PBEsol on r²SCAN+rVV10 geometries gives a perovskite cell of 8 BaTiO3 units with 7 of its barium atoms replaced by calcium (one quasi-random cell, stress-free, space group Pm, pseudocubic axes a ≤ b ≤ c) (remark: not checked against measurements) an avg. Ca Born effective charge (BEC, aa component) of 2.53 e, an average Ca Born charge Z* parallel to b of 2.53 e, a mean Ca Born charge Z* parallel to the c axis of 2.55 e, an avg. Ba Born effective charge (BEC, aa component) of 2.66 e, an average Ba Born charge Z* parallel to b of 2.68 e and a mean Ba Born charge Z* parallel to the c axis of 2.83 e.